Calculated properties

We ran SevenNet-0 (machine-learned potential) on tetragonal Ba₂TiSnO₆ [P4/mmm] and found that its atomic volume is 14 Å³ per atom.